First-principles data

Task: estimate the DFT-PBEsol result for GaB$_{3}$Sb$_{3}$As in #25 (remark: doubtful: the gap is so narrow that the bands may be inverted).
Answer: mean electron mass 0.26 electron masses

Task: estimate the DFT-r2SCAN result for OsSi$_{4}$Sb$_{4}$ in #1 (remark: without LO-TO splitting).
Answer: top optical phonon 412 cm⁻¹

Q: What does HSE12 give for ScPtAgIn in F-43m?
A: The volume is 18.2 Å³ per atom.

Task: estimate the DFT-PBEsol result for Mg$_{2}$SiTe$_{4}$ in #121.
Answer: elastic constant C33 24.19 GPa, elastic constant C44 14.45 GPa, Poisson's ratio (Hill average) 0.333, longitudinal speed of sound in a polycrystal 2.868 km/s, transverse speed of sound in a polycrystal 1.434 km/s and elastic Debye temperature 148.5 K

Task: estimate the PBEsol+D3 result for CsKBrI in R3m (-1% uniaxial strain along [0001]).
Answer: energy relative to the unstrained cell 0.143 meV/atom and uniaxial stress, positive in tension -0.106 GPa

Task: estimate the DFT-PBEsol result for Ga2Sc3N5 in R3m.
Answer: volume 13.1 Å³ per atom

Task: estimate the DFT-PBEsol result for Cs2KNaOI2 in Immm (+1.2% biaxial strain in the (001) plane) (remark: without LO-TO splitting).
Answer: top optical phonon 274 cm⁻¹

Q: What does GAM give for ordered In$_{0.6}$Al$_{0.4}$P$_{0.4}$Sb$_{0.6}$ in #160 (+1.5% isotropic strain within the (0001) plane)?
A: The energy relative to the unstrained cell is 3.926 meV/atom and the mean in-plane stress, positive in tension is 1.395 GPa.